Relaxed structures from a DFT study of an adlayer of N(CH3)2 on Al/Cu-terminated η2-CuAl(001) (axes b < c < a)

They can include metastable forms and reference structures, such as a clean host or a free molecule. Learned potentials proposed many of the starting structures, and made any amorphous part.

A slab (Al60C16Cu55H48N8), relaxed in rev-vdW-DF2 with the first 80 atoms held:
187
Lattice="11.861 0 0 -5.7262 10.3872 0 0 0 30" pbc="T T F"
Al 3.222 1.439 6
Cu 5.719 1.651 6.026
Al -0.295 3.516 6
Cu 2.202 3.728 6.026
Al 8.048 5.594 6
Cu -1.315 5.806 6.026
Al 4.531 7.671 6
Cu 7.028 7.883 6.026
Al 1.013 9.749 6
Cu 3.511 9.961 6.026
Al 8.217 1.863 6.053
Al 4.699 3.94 6.053
Al 1.182 6.018 6.053
Al -2.335 8.095 6.053
Al 6.008 10.173 6.053
Cu 1.074 1.818 7.314
Cu 9.417 3.895 7.314
Cu 5.9 5.973 7.314
Cu 2.382 8.05 7.314
Cu -1.135 10.128 7.314
Cu 10.333 1.429 7.399
Cu 6.815 3.507 7.399
Cu 3.298 5.584 7.399
Cu -0.219 7.662 7.399
Cu -3.737 9.739 7.399
Al 5.745 1.694 8.638
Al 2.228 3.772 8.638
Al -1.29 5.849 8.638
Al 7.054 7.926 8.638
Al 3.536 10.004 8.638
Al 2.954 0.985 8.86
Al -0.563 3.063 8.86
Al 7.78 5.14 8.86
Al 4.263 7.217 8.86
Al 0.745 9.295 8.86
Al 0.163 0.276 9.083
Al 8.507 2.353 9.083
Al 4.989 4.431 9.083
Al 1.472 6.508 9.083
Al -2.046 8.586 9.083
Cu 7.436 0.541 10.321
Cu 3.919 2.618 10.321
Cu 0.401 4.696 10.321
Cu -3.116 6.773 10.321
Cu 5.227 8.851 10.321
Cu 4.834 0.152 10.406
Cu 1.317 2.229 10.406
Cu -2.201 4.307 10.406
Cu 6.143 6.384 10.406
Cu 2.625 8.462 10.406
Al 9.552 0.107 11.668
Cu 0.189 0.319 11.694
Al 2.686 0.531 11.72
Al 6.035 2.185 11.668
Cu 8.532 2.397 11.694
Al -0.832 2.608 11.72
Al 2.517 4.262 11.668
Cu 5.015 4.474 11.694
Al 7.512 4.686 11.72
Al -1 6.34 11.668
Cu 1.497 6.551 11.694
Al 3.995 6.763 11.72
Al -4.518 8.417 11.668
Cu -2.02 8.629 11.694
Al 0.477 8.841 11.72
Cu 7.404 0.486 12.982
Cu 3.886 2.564 12.982
Cu 0.369 4.641 12.982
Cu -3.148 6.718 12.982
Cu 5.195 8.796 12.982
Cu 4.802 0.097 13.067
Cu 1.284 2.175 13.067
Cu -2.233 4.252 13.067
Cu 6.111 6.33 13.067
Cu 2.593 8.407 13.067
Al 0.214 0.362 14.305
Al 8.557 2.44 14.305
Al 5.04 4.517 14.305
Al 1.523 6.595 14.305
Al -1.995 8.672 14.305
Al 7.131 8.075 14.423
Al 2.274 3.893 14.453
Al -1.286 5.859 14.597
Al 4.285 7.192 14.648
Al 3.585 10.031 14.598
Al 2.937 1.013 14.674
Al -0.531 3.066 14.688
Al 7.756 5.155 14.67
Al 0.782 9.283 14.678
Al 5.696 1.579 14.78
Cu -3.862 9.6 16.047
Cu 7.726 0.904 16.129
Cu 10.325 1.261 16.108
Cu 4.167 3.057 16.064
Cu 6.7 3.334 16.085
Cu 0.571 5.166 16.145
Cu 3.177 5.396 16.104
Cu -2.875 7.129 16.084
Cu -0.347 7.541 16.081
Cu 5.463 9.319 16.239
Al 6.668 7.279 16.91
Cu 4.252 7.299 17.046
Cu 3.074 1.061 17.064
Cu -0.485 3.229 17.126
Al 1.963 3.337 17.093
Cu 7.851 5.206 17.101
Cu 0.695 9.489 17.135
Al 8.912 2.985 17.28
Al 1.736 7.055 17.468
Al -1.819 9.014 17.537
Al 3.245 9.503 17.587
Al 5.264 4.921 17.693
Al -1.584 5.528 17.747
Al 0.631 1.003 17.82
Al 7.08 1.143 18.499
H 4.016 0.858 18.706
H 4.55 2.566 18.71
H -4.184 7.63 18.783
H -4.589 9.349 18.924
N 8.501 2.29 19.102
N -2.546 8.845 19.243
H 10.127 0.96 19.305
C 4.52 1.658 19.336
N 1.454 6.881 19.271
H 4.261 7.256 19.274
H 5.57 8.438 19.275
C -3.938 8.558 19.345
N 3.63 9.303 19.405
H -1.32 2.672 19.492
H 3.111 5.672 19.508
H 7.059 6.051 19.508
H 1.968 2.96 19.608
H 6.901 3.568 19.618
H 0.206 4.34 19.567
N 5.274 4.95 19.578
N -1.527 5.528 19.606
N 0.829 1.171 19.699
C 9.779 1.913 19.703
H -0.499 7.553 19.68
C 4.571 8.238 19.684
H 0.73 8.83 19.691
N 5.811 1.26 19.801
H 8.536 4.273 19.784
C 7.933 3.371 19.919
C 0.542 7.769 19.953
C 2.328 6.128 20.121
H 3.84 1.833 20.165
C 6.304 5.729 20.232
C 1.503 2.277 20.338
H 3.62 3.828 20.299
C -0.506 4.774 20.28
H -3.138 6.722 20.276
H 7.985 0.138 20.442
H -4.252 8.392 20.389
H -0.993 9.626 20.409
H 5.745 9.988 20.428
C -2.056 9.408 20.486
C 4.53 4.314 20.647
C 2.991 9.731 20.626
H 1.832 5.319 20.683
C -2.311 6.136 20.657
H -2.579 10.344 20.748
C 0.264 0.392 20.786
H 9.662 1.83 20.795
H 5.899 6.614 20.751
H 4.676 8.099 20.773
H -0.949 3.964 20.896
H 2.829 6.76 20.881
H 2.294 1.921 21.033
H 0.812 2.865 20.97
H 7.958 3.092 20.987
H 6.823 5.14 21.011
H 0.043 5.415 20.992
H 0.634 7.673 21.05
H 2.449 8.913 21.131
C 5.956 1.101 21.244
H 5.156 3.566 21.171
H -2.717 5.362 21.343
H -1.678 6.786 21.292
H -2.214 8.712 21.332
H 4.236 5.06 21.412
H 3.718 10.134 21.36
H -4.671 10.323 21.418
H 6.186 0.064 21.549
H -0.323 1.04 21.467
H 6.752 1.741 21.662
H 5.02 1.379 21.755

A slab (Al60C16Cu55H48N8), relaxed in rev-vdW-DF2 with the first 80 atoms held:
187
Lattice="11.861 0 0 -5.7262 10.3872 0 0 0 30" pbc="T T F"
Al 3.222 1.439 6
Cu 5.719 1.651 6.026
Al -0.295 3.516 6
Cu 2.202 3.728 6.026
Al 8.048 5.594 6
Cu -1.315 5.806 6.026
Al 4.531 7.671 6
Cu 7.028 7.883 6.026
Al 1.013 9.749 6
Cu 3.511 9.961 6.026
Al 8.217 1.863 6.053
Al 4.699 3.94 6.053
Al 1.182 6.018 6.053
Al -2.335 8.095 6.053
Al 6.008 10.173 6.053
Cu 1.074 1.818 7.314
Cu 9.417 3.895 7.314
Cu 5.9 5.973 7.314
Cu 2.382 8.05 7.314
Cu -1.135 10.128 7.314
Cu 10.333 1.429 7.399
Cu 6.815 3.507 7.399
Cu 3.298 5.584 7.399
Cu -0.219 7.662 7.399
Cu -3.737 9.739 7.399
Al 5.745 1.694 8.638
Al 2.228 3.772 8.638
Al -1.29 5.849 8.638
Al 7.054 7.926 8.638
Al 3.536 10.004 8.638
Al 2.954 0.985 8.86
Al -0.563 3.063 8.86
Al 7.78 5.14 8.86
Al 4.263 7.217 8.86
Al 0.745 9.295 8.86
Al 0.163 0.276 9.083
Al 8.507 2.353 9.083
Al 4.989 4.431 9.083
Al 1.472 6.508 9.083
Al -2.046 8.586 9.083
Cu 7.436 0.541 10.321
Cu 3.919 2.618 10.321
Cu 0.401 4.696 10.321
Cu -3.116 6.773 10.321
Cu 5.227 8.851 10.321
Cu 4.834 0.152 10.406
Cu 1.317 2.229 10.406
Cu -2.201 4.307 10.406
Cu 6.143 6.384 10.406
Cu 2.625 8.462 10.406
Al 9.552 0.107 11.668
Cu 0.189 0.319 11.694
Al 2.686 0.531 11.72
Al 6.035 2.185 11.668
Cu 8.532 2.397 11.694
Al -0.832 2.608 11.72
Al 2.517 4.262 11.668
Cu 5.015 4.474 11.694
Al 7.512 4.686 11.72
Al -1 6.34 11.668
Cu 1.497 6.551 11.694
Al 3.995 6.763 11.72
Al -4.518 8.417 11.668
Cu -2.02 8.629 11.694
Al 0.477 8.841 11.72
Cu 7.404 0.486 12.982
Cu 3.886 2.564 12.982
Cu 0.369 4.641 12.982
Cu -3.148 6.718 12.982
Cu 5.195 8.796 12.982
Cu 4.802 0.097 13.067
Cu 1.284 2.175 13.067
Cu -2.233 4.252 13.067
Cu 6.111 6.33 13.067
Cu 2.593 8.407 13.067
Al 0.214 0.362 14.305
Al 8.557 2.44 14.305
Al 5.04 4.517 14.305
Al 1.523 6.595 14.305
Al -1.995 8.672 14.305
Al 7.19 8.062 14.402
Al 5.783 1.773 14.527
Al 2.299 3.84 14.508
Al -1.287 5.896 14.532
Al 3.566 10.086 14.492
Al 0.727 9.285 14.633
Al 2.957 1.006 14.712
Al -0.562 3.046 14.702
Al 7.75 5.164 14.695
Al 4.24 7.206 14.745
Cu 5.422 9.12 15.824
Cu 0.584 5.036 16.028
Cu 7.665 0.914 16.06
Cu 10.237 1.227 16.108
Cu 6.735 3.302 16.149
Cu 3.208 5.423 16.132
Cu -0.376 7.488 16.071
Cu -3.813 9.564 16.091
Cu 4.209 3.025 16.191
Cu -2.872 7.153 16.155
Al 6.632 7.122 16.796
Cu 0.815 9.317 17.044
Cu 7.937 5.098 17.13
Cu 2.954 1.091 17.168
Cu -0.416 3.026 17.172
Al 2.048 3.449 17.219
Al 3.25 9.577 17.217
Al 5.549 1.247 17.312
Cu 4.25 7.301 17.306
Al -1.47 5.456 17.408
Al 1.657 6.97 17.512
Al 8.868 2.768 17.749
Al -1.702 9.131 17.718
Al 5.267 4.925 17.809
H 6.114 9.395 18.107
Al 0.902 1.361 18.536
H -4.036 8.29 18.763
N 4.156 8.948 18.752
C 5.487 9.432 19.01
N 5.672 1.128 19.122
N -1.331 5.334 19.215
H 2.872 5.071 19.349
N 1.477 6.625 19.31
H 6.72 6.72 19.324
H 11.16 0.096 19.371
H 7.65 0.529 19.395
H 4.206 2.527 19.514
H 0.568 4.517 19.457
H -3.12 6.351 19.5
N -2.176 8.898 19.517
H 0.762 9.567 19.451
N 8.67 2.55 19.586
C 6.638 0.241 19.722
H -0.748 3.361 19.718
H 6.855 3.621 19.663
N 5.334 5.176 19.676
H -0.28 7.685 19.687
C -3.595 8.73 19.669
H 5.954 8.839 19.803
H 3.711 0.891 19.93
C 4.574 1.58 19.929
C -0.445 4.409 19.86
H 2.492 8.425 19.904
H -4.08 9.703 19.852
C 2.427 5.823 20.02
C 3.488 8.831 20.049
H 10.418 1.49 20.11
H 2.209 3.147 20.105
C -2.385 5.785 20.079
C 6.22 6.214 20.154
C 0.556 7.237 20.228
C 7.539 3.071 20.314
N 1.006 1.443 20.393
H 3.264 6.408 20.428
H -3.837 8.079 20.531
H 3.42 9.807 20.549
C 9.531 1.934 20.564
H 8.963 4.944 20.558
H 3.951 3.916 20.701
H 5.664 6.973 20.743
H 4.059 8.166 20.717
H 6.615 0.299 20.826
H 6.983 2.267 20.823
H 7.002 5.811 20.826
C 1.799 2.537 20.92
C 4.814 4.551 20.88
H 1.951 5.305 20.871
H -2 6.435 20.888
H 0.148 6.495 20.933
H 1.034 8.004 20.877
C -1.673 9.135 20.864
H -0.629 9.432 20.897
H 4.883 1.751 20.976
H -0.412 4.586 20.951
H 8.99 1.159 21.146
H 7.868 3.741 21.135
H 9.881 2.673 21.316
H 5.986 10.252 21.267
H 5.582 3.944 21.393
H -2.26 9.925 21.373
C 0.513 0.692 21.536
H 2.643 2.167 21.535
H -1.786 8.226 21.488
H 1.195 3.201 21.568
H 4.507 5.328 21.607
H 1.353 0.268 22.123
H -0.05 1.358 22.221
